First-principles data

Crystal, Case, Method, Remark, "log10(r_net / s⁻¹) per site at 150 °C, competing reactions neglected", "log10(r_net / s⁻¹) per site at 250 °C, competing reactions neglected", "log10(r_net / s⁻¹) per site at 350 °C, competing reactions neglected"
amorphous Si3N4 with surface densities of 4.3 NH2 and 4.3 NH per nm², "reaction N-H* + HfCp2Me2 → N-Hf(C5H5)2Me* + CH4 (HfCp2Me2 = bis(cyclopentadienyl)dimethylhafnium) at a full inhibitor layer of acetic acid (bound by AcOH + NH2* → C2H3O2* + NH3; 4.3 per nm²), less one molecule per cell,, at a gas pressure of 10 Pa, in a 1.16 nm² simulation cell", transition-state theory on HSE06-D3(BJ)//r2SCAN+rVV10, not checked against measurements; its edge-sharing tetrahedra may be unusually reactive; one patch of a glass that a learned potential made; the slab has a lower form; with estimated vibrations, -12.4, -10.7, -9.5
amorphous SiO2 surface with an OH density of 4.1 nm⁻², "reaction O-H* + RuO4 → O-RuO3(OH)* at a full inhibitor layer of 1,2,4-triazole (bound by triazole + OH* → C2H2N3* + H2O; 3.4 per nm²), less one molecule per cell,, at a gas pressure of 10 Pa, in a 1.45 nm² simulation cell", transition-state theory on HSE06-D3(BJ)//r2SCAN+rVV10, "not checked against measurements; its electronic state is in doubt; one patch of a glass that a learned potential made; the product can fall back, so it assumes a further step that takes 1 s; the slab has a lower form; with estimated vibrations", -23.2, -21.1, -19.6
bare Ru(0001), "reaction Hf(NEtMe)4 → Hf(NEtMe)3* + NEtMe* (Hf(NEtMe)4 = tetrakis(ethylmethylamido)hafnium) at a full inhibitor layer of 3-hexyne (bound by hexyne → C6H9* + ½ H2; 3.2 per nm²), less one molecule per cell,, 1.57 nm² cell, gas at 10 Pa", transition-state theory on rev-vdW-DF2//r2SCAN+rVV10, "not checked against measurements; a structure isn't fully relaxed; from a constrained structure, not a true saddle; the final products' energy is unknown; with estimated vibrations", -28.8, -24.7, -21.8
amorphous HfO2 surface with an OH density of 6.7 nm⁻², "reaction [C6H5N]H* + Hf(NEtMe)4 → [C6H5N]Hf(NEtMe)3* + HNEtMe (Hf(NEtMe)4 = tetrakis(ethylmethylamido)hafnium) at a full inhibitor layer of aniline (bound by aniline + OH* → C6H6N* + H2O; 4.2 per nm²), less one molecule per cell,, at a gas pressure of 10 Pa, in a 1.19 nm² simulation cell", transition-state theory on optB88-vdW//r2SCAN+rVV10, not checked against measurements; crowded by its periodic images; one patch of a glass that a learned potential made; with estimated vibrations, -2.9, -3.1, -3.2
amorphous Al2O3 with 7.2 OH per nm², "reaction Ru(tmm)(CO)3 → Ru(tmm)(CO)2* + CO (Ru(tmm)(CO)3 = tricarbonyl(trimethylenemethane)ruthenium) at a full inhibitor layer of acetic acid (bound by AcOH + OH* → C2H3O2* + H2O; 5.4 per nm²), 1.11 nm² cell, gas at 10 Pa", transition-state theory on ωB97M-V//r2SCAN+rVV10, "not checked against measurements; a higher saddle may lie on the way; a surface atom is drawn up, over an unknown barrier; an unconfirmed saddle; one patch of a glass that a learned potential made; the reference layer relaxed to a lower form; the slab has a lower form; with estimated vibrations", -28.0, -22.7, -19.1
clean W(110) surface, "reaction [CH2O]* + Mo(NtBu)2(NMe2)2 → NMe2* + [CH2O]Mo(NtBu)2(NMe2)* (Mo(NtBu)2(NMe2)2 = bis(tert-butylimido)bis(dimethylamido)molybdenum) at a full inhibitor layer of trimethoxy(propyl)silane (bound by Si(nPr)(OMe)3 → SiC5H13O2* + CH2O* + ½ H2; 2.0 per nm²), less one molecule per cell,, at a gas pressure of 10 Pa, in a 1.48 nm² simulation cell", transition-state theory on r2SCAN+rVV10, "not checked against measurements; an unconfirmed saddle; the product can fall back, so it assumes a further step that takes 1 s; the reference layer relaxed to a lower form; with estimated vibrations", -3.5, -2.6, -5.0